crystal; space group; theory; volume per atom [A^3/atom]
B2 C2 Nd2 Se1 Te1; Aea2; r2SCAN+rVV10; 17.1